{"formula": "ZrTa3Ir4Si4", "sg": "Pm", "xc": "HSE", "electronic DOS in a window of about ±0.4 eV centered on the Fermi energy [states/eV per atom]": 0.289}
{"formula": "YRhAu2", "sg": "I4/mmm", "xc": "N12", "electronic DOS in a window of about ±0.4 eV centered on the Fermi energy [states/eV per atom]": 0.434}
{"formula": "Ba3AuGa", "sg": "No. 69", "xc": "r²SCAN", "electronic DOS in a window of about ±0.4 eV centered on the Fermi energy [states/eV per atom]": 0.778}
{"formula": "Mg3Zn8Al", "sg": "No. 8", "xc": "rev-vdW-DF2", "electronic DOS in a window of about ±0.4 eV centered on the Fermi energy [states/eV per atom]": 0.289}